Calculated properties

According to optB88-vdW//rev-vdW-DF2, CH3CH2CH2CH3* → CH3CH2CH2CH2* + H* on Al/Ir-terminated IrAl(110) (remark: not checked against measurements) has a reaction energy (each species adsorbed separately) of -0.01 eV.
According to r2SCAN+rVV10//rev-vdW-DF2, *Mo(CO)6 + *O → *Mo(CO)5 + *CO2 on Mo(321) (remark: this method puts whole depositions too far uphill) has a reaction energy (each species adsorbed separately) of 0.04 eV.
At the rev-vdW-DF2//r2SCAN+rVV10 level, the reaction Ru(cymene)(chd) → C16H21Ru* + H* (by C-H scission; Ru(cymene)(chd) = (1,3-cyclohexadiene)(p-cymene)ruthenium) at a full inhibitor layer of bis(dimethylamino)dimethylsilane (bound by SiMe2(NMe2)2 → SiC6H17N2* + ½ H2; 1.9 per nm²) on bare ruthenium(0001) (1.57 nm² supercell) (remark: not checked against measurements; the inhibitors move aside, over an unknown barrier) shows a reaction energy (from the separated reactants to the adsorbed products) of 0.98 eV.
At the RPBE//r2SCAN+rVV10 level, the etch step *NbOF + *F → NbOF2(g) (the Nb is an adatom, and takes F from the terrace) on Nb(110) with a terrace F coverage of 3.3 nm⁻² (1.23 nm² surface cell) (remark: not checked against measurements; its electronic state is in doubt; the product is barely a minimum) shows a reaction energy (to the adsorbed products, before desorption) of 0.33 eV.
At the r2SCAN+rVV10//rev-vdW-DF2 level, the surface reaction N2* → 2 N* over the Si-terminated (111) plane of NiSi2 (remark: not checked against measurements) shows a reaction energy (each species adsorbed separately) of 1.62 eV.
According to optB88-vdW//rev-vdW-DF2, the reaction CH2NH* → CH2N* + H* on Co(0001) (remark: not checked against measurements) has a reaction energy (each species adsorbed separately) of -0.48 eV.
According to rev-vdW-DF2//r2SCAN+rVV10, the reaction [C4H10O3P]* + Ru(chd)(CO)3 → [C4H10O3P]Ru(chd)(CO)2* + CO (Ru(chd)(CO)3 = tricarbonyl(1,3-cyclohexadiene)ruthenium) at a full inhibitor layer of butylphosphonic acid (bound by BuPO3H2 + OH* → PC4H10O3* + H2O; 0.7 per nm²) on methylated a-SiO2 (SiOCH model) with 2.8 Si-CH3 and 1.4 OH per nm² (1.45 nm² supercell) (remark: not checked against measurements; one patch of a glass that a learned potential made; the slab may have a lower form) has a reaction energy (from the separated reactants to the adsorbed products) of 0.90 eV and a reaction energy (from the separated reactants to the separated products) of 1.07 eV.
According to optB88-vdW//rev-vdW-DF2, C2H5* → CH3* + CH2* on Rh(211) (remark: not checked against measurements) has a reaction energy (each species adsorbed separately) of -0.02 eV.
According to RPBE//rev-vdW-DF2, the cleavage of adsorbed CH3CH into adsorbed CH2CH and one H adatom on the Si-terminated (021) face of TiSi2 in the C49 structure (lattice constants ordered a < c < b) (remark: not checked against measurements) has a reaction energy (each species adsorbed separately) of 0.00 eV.
According to HSE06-D3(BJ)//r2SCAN+rVV10, the reaction SnCl4(g) + H* → SnCl3* + HCl(g) (exchange with a surface group; the two bonds swap partners) at a surface Ge atom next to Ge on hydrogen-covered silicon (001) 2×1 surface (2.36 nm² surface cell) (remark: not checked against measurements; other bonds change too) has a reaction energy (from the separated reactants to the separated products) of -0.80 eV, a reaction energy (from the separated reactants to the adsorbed products, before desorption) of -1.08 eV and a desorption energy of the gaseous product of 0.28 eV.
At the r2SCAN+rVV10//rev-vdW-DF2 level, the reaction CH2CH* + O* → CH2C* + OH* on Ir(211) (remark: not checked against measurements) shows a reaction energy (each species adsorbed separately) of 0.06 eV.
According to HSE06-D3(BJ)//r2SCAN+rVV10, the reaction Mg(C5H5)2(g) → MgC5H5* + C5H5* (dissociative adsorption; MgC5H5 goes to the N atom and C5H5 to the In atom) at two bonded surface atoms (bare In and bare N) on clean InN (11-20) (1.40 nm² surface cell) (remark: not checked against measurements) has a reaction energy (from the separated reactants to the product, at the best site found) of -1.80 eV.
According to rev-vdW-DF2//r2SCAN+rVV10, the reaction Si-H* + MoO2Cl2 → Si-MoO2Cl* + HCl (with one of its O inserted into a bond of the surface) on Si(100) (2×1) reconstructed surface with every dimer atom capped by one H (1.18 nm² supercell) (remark: not checked against measurements; other bonds change too) has a reaction energy (from the separated reactants to the adsorbed products) of 0.45 eV.
According to rev-vdW-DF2, the reaction CNH2* → NH2* + C* on Si-terminated hexagonal MoSi2(10-11) (remark: not checked against measurements) has a reaction energy (each species adsorbed separately) of -1.01 eV.
According to rev-vdW-DF2, the reaction SiH2Cl2* → SiHCl2* + H* on Si-terminated CoSi2(111) precovered with 5.4 SiCl per nm² (surface cell area 1.12 nm²) (remark: not checked against measurements) has a reaction energy (each species adsorbed separately) of -0.30 eV.
At the rev-vdW-DF2//r2SCAN+rVV10 level, the etch step *TiBr + HBr(g) → *TiBr-Br + H (on 1 O) (HBr splitting its H-Br bond; once the site has reacted with 1 HBr) on clean TiO2 anatase (101) (1.16 nm² surface cell) (remark: not checked against measurements; other bonds change too; the product isn't quite the equation's) shows a reaction energy (from the separated reactants to the product) of -1.04 eV.